Calculated properties

BaO<sub>6</sub>PdPu in P-31c, No. 163
functional: r²SCAN
theoretical band gap: 0.87 eV

MgO<sub>6</sub>PtSr<sub>3</sub> in R-3c, No. 167
functional: HSE06
theoretical band gap: 4.49 eV

Ca<sub>2</sub>EuO<sub>6</sub>Sb in Pc, No. 7
functional: r²SCAN
theoretical band gap: 0.58 eV

Ba<sub>2</sub>Ni<sub>3</sub>O<sub>7</sub>Y in Pmmm, No. 47
functional: HSE06
theoretical band gap: 0.00 eV